Computed values

Crystal & Symmetry & Functional & Result \\
\hline
CaMgAl & Imma, no. 74 & r2SCAN & density 2.08 g/cm³; energy above competing phases 35 meV/atom; cohesive energy 2.67 eV/atom; states at Fermi level 0.55 per eV per atom \\
Cu$_6$MnTaSe$_8$ & F$\bar{4}$3m, no. 216 & HSE06 & net magnetic moment 0.00 μB/atom \\
Pd2Cu5Ga & P4/mmm & r2SCAN & net magnetic moment 0.00 μB/atom \\
NbI$_2$Cl$_2$(001) slab & Immm, no. 71 & r2SCAN+rVV10 & surface energy 0.17 J/m2 \\
CaCu5-type ThNi$_5$ & - & r2SCAN, Reuss's bound at 300 K & Reuss bulk modulus at 300 K by r2SCAN 165.3 GPa \\
ordered In$_{1.5}$Al$_{0.5}$O$_3$ & R$\bar{3}$, no. 148 & HSE06 & computed least direct gap 3.53 eV; density 6.60 g/cm³; energy above competing phases 26 meV/atom \\
trirutile-type MgTa$_2$O$_6$ & - & G0W0 from r2SCAN, with spin-orbit coupling where it matters, averaged at 300 K, over all directions & mean electron mass by G0W0 1.68 mₑ \\
Cs$_4$P$_2$Se$_9$ & C2/c, no. 15 & r2SCAN & bulk modulus 11 GPa \\
Hg3BeS4 & I-42m & r2SCAN & formation energy -0.44 eV/atom \\
Ca4Ti3O10 & Pbca & r2SCAN+U+rVV10 & volume 11.6 Å³/atom \\
TiV$_3$Zn$_2$C$_2$ & P3m1, no. 156 & r2SCAN & phonon-limited resistivity at 300 K along the best direction in r2SCAN, with any correction for spin-orbit coupling 69.46 μΩ cm \\
GdRu$_3$B$_2$ & P6/mmm, no. 191 & r2SCAN & density 10.13 g/cm³; energy above competing phases 7 meV/atom; cohesive energy 6.35 eV/atom; states at Fermi level 0.63 per eV per atom \\